| Compound | Symmetry | System | Method | E$_{vac}$ − E$_{VBM}$ [eV] |
|---|---|---|---|---|
| MgZnS2 | Pnma | (010) surface, 9.1 Å film | HSE06 | 6.52 |